DFT results

With RPBE, we obtain for the (10-10) facet of GdFeNi4 (space group P-6m2) an E_ads(N) from RPBE of -0.81 eV.